Simulation summary

r2SCAN+rVV10 predicts that monoclinic C$_{17}$H$_{19}$NO$_2$ (P2$_1$) has a main component V$_{zz}$ of the EFG tensor at N of -5.85 ×10²¹ V/m², an asymmetry parameter of the electric field gradient at N of 0.29, an absolute value of eQV_zz/h at the nitrogen nucleus of 2.89 MHz and a frequency of the uppermost N NQR line of 2.38 MHz.

r2SCAN+rVV10 gives orthorhombic Sb$_2$TeSe$_2$ (Pnma) a main component V$_{zz}$ of the EFG tensor at Te of -57.5 ×10²¹ V/m² and an asymmetry parameter of the electric field gradient at Te of 0.24.